Computed values

Calculations on the reaction O-SiH2(NHtBu)* + NH2 → O-SiH(NHtBu)* + NH3 (hydrogen abstraction by a radical; following O-H* + SiH2(NHtBu)2 → O-SiH2(NHtBu)* + tBuNH2; the grafted Si is bonded to one O of the surface) on α-cristobalite SiO2(101) with 4.9 single silanols per nm² (1.63 nm² cell) with transition-state theory on r2SCAN+rVV10 (remark: not checked against measurements; depends by tenths of an eV on whether the radical is hydrogen-bonded; depends on whether the radical takes a hydrogen bond) yield a log10 of the gas-surface reaction rate per available site (s⁻¹) at a reactant partial pressure of 1 Torr and 100 °C of 4.2, a log10 of the gas-surface reaction rate per available site (s⁻¹) at a reactant partial pressure of 1 Torr and 200 °C of 4.1, a log10 of the gas-surface reaction rate per available site (s⁻¹) at a reactant partial pressure of 1 Torr and 300 °C of 4.1, a log10 of the gas-surface reaction rate per available site (s⁻¹) at a reactant partial pressure of 1 Torr and 400 °C of 4.1, a log10 k for the surface reaction of the adsorbed reactant (k in s⁻¹, 100 °C) of 8.1 and a log10 k for the surface reaction of the adsorbed reactant (k in s⁻¹, 200 °C) of 9.2.

With transition-state theory on ωB97M-V//r2SCAN+rVV10, we obtain for the reaction O-H* + SiH2Cl2 → O-SiH2Cl* + HCl (first ligand exchange) on Ge(100)-(2×1), with one OH and one H on each dimer, and every OH on the same side of the row (1.28 nm² cell) (remark: r2SCAN+rVV10 missed its lab check on barriers) a log10 of the rate in s⁻¹ per unoccupied site for gas-phase reactant at 1 Torr crossing the barrier at 100 °C of 4.3, a log10 of the rate in s⁻¹ per unoccupied site for gas-phase reactant at 1 Torr crossing the barrier at 200 °C of 3.5, a log10 of the rate in s⁻¹ per unoccupied site for gas-phase reactant at 1 Torr crossing the barrier at 300 °C of 3.0, a log10 of the rate in s⁻¹ per unoccupied site for gas-phase reactant at 1 Torr crossing the barrier at 400 °C of 2.7, a log10 k (s⁻¹) for barrier crossing from the adsorbed state, 100 °C of 9.9 and a log10 k (s⁻¹) for barrier crossing from the adsorbed state, 200 °C of 10.5.

Calculations on the etch step (*Ge)(*Si)(*SiH)GeH + HF(g) → (*Si)(*SiH)GeHF + *GeH (HF breaking the Ge-Ge back bond) on Si0.5Ge0.5(100)-(2×1):H (one H per dimer atom) (Ge with H at 1.54 Å, Si at 2.40 and 2.46 Å and Ge at 2.44 Å in the initial state, 2.44 Å bond ruptured, 1.22 nm² per cell) with transition-state theory on HSE06-D3(BJ)//r2SCAN+rVV10 (remark: r2SCAN+rVV10 missed its lab check on barriers; one random arrangement of the alloy) yield a log10 of the forward rate per vacant site (s⁻¹) from the gas at a reactant partial pressure of 1 Torr and 25 °C of -24.5, a log10 of the forward rate per vacant site (s⁻¹) from the gas at a reactant partial pressure of 1 Torr and 250 °C of -12.6, a log10 of the forward rate per vacant site (s⁻¹) from the gas at a reactant partial pressure of 1 Torr and 600 °C of -6.2, a log₁₀ of the surface reaction rate constant k (s⁻¹) from the adsorbed state at 25 °C of -18.4 and a log₁₀ of the surface reaction rate constant k (s⁻¹) from the adsorbed state at 250 °C of -5.4.

With transition-state theory on rev-vdW-DF2//r2SCAN+rVV10, we obtain for the reaction O-H* + SiF4 → O-SiF3* + HF (first ligand exchange) on hydroxylated α-Al2O3(0001), with 15.3 bridging OH per nm² (1.37 nm² cell) (remark: r2SCAN+rVV10 missed its lab check on barriers; a lower path may exist; the products lie above the transition state) a log10 of the gas-surface reaction rate per available site (s⁻¹) at a reactant partial pressure of 1 Torr and 400 °C of 4.5, a log10 k for the surface reaction of the adsorbed reactant (k in s⁻¹, 100 °C) of 8.7, a log10 k for the surface reaction of the adsorbed reactant (k in s⁻¹, 200 °C) of 9.6, a log10 k for the surface reaction of the adsorbed reactant (k in s⁻¹, 300 °C) of 10.1 and a log10 k for the surface reaction of the adsorbed reactant (k in s⁻¹, 400 °C) of 10.5.

With transition-state theory on RPBE//r2SCAN+rVV10, we obtain for the reaction O-H* + AlMe3 → O-AlMe2* + CH4 (first ligand exchange) on Si(111), with one OH on each top Si atom (slab area 1.15 nm² per cell) (remark: r2SCAN+rVV10 missed its lab check on barriers) a log10 of the gas-surface reaction rate per available site (s⁻¹) at a reactant partial pressure of 1 Torr and 300 °C of -3.6 and a log10 of the gas-surface reaction rate per available site (s⁻¹) at a reactant partial pressure of 1 Torr and 400 °C of -3.2.

Calculations on the reaction Si2H6(g) → SiH3* + SiH3* (dissociative adsorption; SiH3 goes to the In atom and SiH3 to the As atom) at a threefold atom at the trench's edge and the dimer atom that it bears (bare In and bare As) on clean InAs(001) with the β2(2×4) reconstruction (periodic surface cell, 2.96 nm²) with transition-state theory on HSE06-D3(BJ)//r2SCAN+rVV10 (remark: r2SCAN+rVV10 missed its lab check on barriers) yield a log10 of the rate in s⁻¹ per unoccupied site for gas-phase reactant at 1 Torr crossing the barrier at 400 °C of -4.2, a log10 of the rate in s⁻¹ per unoccupied site for gas-phase reactant at 1 Torr crossing the barrier at 550 °C of -3.1, a log10 of the rate in s⁻¹ per unoccupied site for gas-phase reactant at 1 Torr crossing the barrier at 700 °C of -2.3, a log10 k (s⁻¹) for barrier crossing from the adsorbed state, 400 °C of 0.8, a log10 k (s⁻¹) for barrier crossing from the adsorbed state, 550 °C of 2.8 and a log10 k (s⁻¹) for barrier crossing from the adsorbed state, 700 °C of 4.2.

Calculations on the reaction AlCl3(g) → AlCl2* + Cl* (dissociative adsorption; AlCl2 goes to the N atom and Cl to the Al atom) at two bonded surface atoms (bare Al and bare N) on clean AlN(11-20) (1.07 nm² cell) with transition-state theory on rev-vdW-DF2//r2SCAN+rVV10 (remark: r2SCAN+rVV10 missed its lab check on barriers) yield a log10 of the gas-surface reaction rate per available site (s⁻¹) at a reactant partial pressure of 1 Torr and 1350 °C of 3.2, a log10 of the gas-surface reaction rate per available site (s⁻¹) at a reactant partial pressure of 1 Torr and 1600 °C of 3.0, a log10 k for the surface reaction of the adsorbed reactant (k in s⁻¹, 1100 °C) of 3.1, a log10 k for the surface reaction of the adsorbed reactant (k in s⁻¹, 1350 °C) of 4.6 and a log10 k for the surface reaction of the adsorbed reactant (k in s⁻¹, 1600 °C) of 5.7.

With transition-state theory on rev-vdW-DF2//r2SCAN+rVV10, we obtain for the ligand transfer F* + SOCl2 → Cl* + SOFCl, which hands Cl to a top Al atom (originally bonded to 5 F) on (01-12) surface of α-AlF3 at its pentacoordinate site (1.92 nm^2 surface supercell) (remark: r2SCAN+rVV10 missed its lab check on barriers; a higher saddle may lie on the way; a lower path may exist; the barrier may be largely the molecule's release from another site; the products lie above the transition state) a base-10 logarithm of the forward rate per unoccupied site in s⁻¹, from the gas at 1 Torr, 250 °C of -1.8, a base-10 logarithm of the forward rate per unoccupied site in s⁻¹, from the gas at 1 Torr, 350 °C of -1.4, a log10 k (k in s⁻¹) at 150 °C, starting from the adsorbed state of -3.8, a log10 k (k in s⁻¹) at 250 °C, starting from the adsorbed state of -0.5 and a log10 k (k in s⁻¹) at 350 °C, starting from the adsorbed state of 1.7.

Calculations on the reaction In(CH3)3(g) → In(CH3)2* + CH3* (dissociative adsorption) at the two atoms of one dimer (bare As and bare As) on bare GaAs(001)-c(4×4) (β structure) (central member of a block of dimers, supercell area 1.28 nm²) with transition-state theory on RPBE//r2SCAN+rVV10 (remark: r2SCAN+rVV10 missed its lab check on barriers) yield a log10 of the rate in s⁻¹ per unoccupied site for gas-phase reactant at 1 Torr crossing the barrier at 400 °C of -12.7, a log10 of the rate in s⁻¹ per unoccupied site for gas-phase reactant at 1 Torr crossing the barrier at 550 °C of -10.4 and a log10 of the rate in s⁻¹ per unoccupied site for gas-phase reactant at 1 Torr crossing the barrier at 700 °C of -8.7.

With transition-state theory on r2SCAN+rVV10, we obtain for the ligand transfer F* + SiCl2(CH3)2 → Cl* + SiFCl(CH3)2, which hands Cl to a top Pb atom (originally bonded to 7 F) on β-PbF2(111) surface (1.35 nm^2 surface supercell) (remark: this method missed its lab check on barriers; a barrierless path may exist; a lower path may exist) a base-10 logarithm of the forward rate per unoccupied site in s⁻¹, from the gas at 1 Torr, 150 °C of 2.7, a base-10 logarithm of the forward rate per unoccupied site in s⁻¹, from the gas at 1 Torr, 250 °C of 2.3, a base-10 logarithm of the forward rate per unoccupied site in s⁻¹, from the gas at 1 Torr, 350 °C of 2.0, a log10(k [s⁻¹]) from the initial minimum at 150 °C of 9.2, a log10(k [s⁻¹]) from the initial minimum at 250 °C of 9.7 and a log10(k [s⁻¹]) from the initial minimum at 350 °C of 10.0.

Calculations on the etch step *Ga + *OH + HBr(g) → *Ga-Br + H2O(g) (HBr turning OH into H2O; once the site has reacted with 1 HBr) on pristine (010) facet of β-phase Ga2O3 (supercell cross-section 1.37 nm²) with transition-state theory on HSE06-D3(BJ)//r2SCAN+rVV10 (remark: not checked against measurements; a barrierless path may exist; the barrier may be largely the molecule's release from another site; the surface is metastable, as it has a lower form) yield a log10 of the forward rate per vacant site (s⁻¹) from the gas at a reactant partial pressure of 1 Torr and 250 °C of 3.7, a log10 of the forward rate per vacant site (s⁻¹) from the gas at a reactant partial pressure of 1 Torr and 600 °C of 3.3, a log₁₀ of the surface reaction rate constant k (s⁻¹) from the adsorbed state at 25 °C of 3.3, a log₁₀ of the surface reaction rate constant k (s⁻¹) from the adsorbed state at 250 °C of 7.1 and a log₁₀ of the surface reaction rate constant k (s⁻¹) from the adsorbed state at 600 °C of 9.2.

Calculations on the etch step (*N)SiF3 + H2O(g) → *NH + SiF3(OH)(g) (H2O breaking the last Si-N back bond; once the site has reacted with 2 HF) on β-phase Si3N4 (0001) surface functionalized with fluorine at 6.0 atoms/nm² and NH at 6.0 groups/nm² (supercell cross-section 1.50 nm²) with transition-state theory on HSE06-D3(BJ)//r2SCAN+rVV10 with a CCSD(T) cluster correction (remark: r2SCAN+rVV10 missed its lab check on barriers) yield a log10 of the forward rate per vacant site (s⁻¹) from the gas at a reactant partial pressure of 1 Torr and 25 °C of -18.9, a log10 of the forward rate per vacant site (s⁻¹) from the gas at a reactant partial pressure of 1 Torr and 250 °C of -10.1, a log10 of the forward rate per vacant site (s⁻¹) from the gas at a reactant partial pressure of 1 Torr and 600 °C of -5.2, a log₁₀ of the surface reaction rate constant k (s⁻¹) from the adsorbed state at 25 °C of -15.8, a log₁₀ of the surface reaction rate constant k (s⁻¹) from the adsorbed state at 250 °C of -4.4 and a log₁₀ of the surface reaction rate constant k (s⁻¹) from the adsorbed state at 600 °C of 1.7.

With transition-state theory on RPBE//r2SCAN+rVV10, we obtain for the ligand transfer F* + GeCl4 → Cl* + GeFCl3, which hands Cl to a top Sc atom (originally bonded to 5 F) on ScF3(100) surface at its five-coordinated site (1.62 nm^2 surface supercell) (remark: r2SCAN+rVV10 missed its lab check on barriers) a base-10 logarithm of the forward rate per unoccupied site in s⁻¹, from the gas at 1 Torr, 150 °C of -11.7, a base-10 logarithm of the forward rate per unoccupied site in s⁻¹, from the gas at 1 Torr, 250 °C of -9.5 and a base-10 logarithm of the forward rate per unoccupied site in s⁻¹, from the gas at 1 Torr, 350 °C of -7.9.

With transition-state theory on RPBE//r2SCAN+rVV10, we obtain for the reaction H2O(g) → OH* + H* (dissociative adsorption; OH goes to the In atom and H to the P atom) at two top atoms that face each other across a trough (bare In and bare P) on clean InP(110) surface (slab area 1.47 nm² per cell) (remark: r2SCAN+rVV10 missed its lab check on barriers) a log10 of the gas-surface reaction rate per available site (s⁻¹) at a reactant partial pressure of 1 Torr and 400 °C of 0.3, a log10 of the gas-surface reaction rate per available site (s⁻¹) at a reactant partial pressure of 1 Torr and 550 °C of 0.8, a log10 of the gas-surface reaction rate per available site (s⁻¹) at a reactant partial pressure of 1 Torr and 700 °C of 1.1, a log10 k for the surface reaction of the adsorbed reactant (k in s⁻¹, 400 °C) of 7.6, a log10 k for the surface reaction of the adsorbed reactant (k in s⁻¹, 550 °C) of 8.6 and a log10 k for the surface reaction of the adsorbed reactant (k in s⁻¹, 700 °C) of 9.3.

With transition-state theory on HSE06-D3(BJ)//r2SCAN+rVV10, we obtain for the reaction Fe(CO)5 → Fe(CO)4* + CO (neutral ligand's displacement) on hydroxylated m-HfO2(-111), OH_t = 2.3 nm⁻² and OH_br = 2.3 nm⁻² (t = terminal, br = bridging) (periodic surface cell, 1.31 nm²) (remark: not checked against measurements) a log10 of the rate in s⁻¹ per unoccupied site for gas-phase reactant at 1 Torr crossing the barrier at 100 °C of -6.5, a log10 of the rate in s⁻¹ per unoccupied site for gas-phase reactant at 1 Torr crossing the barrier at 200 °C of -5.1, a log10 of the rate in s⁻¹ per unoccupied site for gas-phase reactant at 1 Torr crossing the barrier at 300 °C of -4.1, a log10 of the rate in s⁻¹ per unoccupied site for gas-phase reactant at 1 Torr crossing the barrier at 400 °C of -3.4, a log10 k (s⁻¹) for barrier crossing from the adsorbed state, 100 °C of -5.3 and a log10 k (s⁻¹) for barrier crossing from the adsorbed state, 200 °C of -1.4.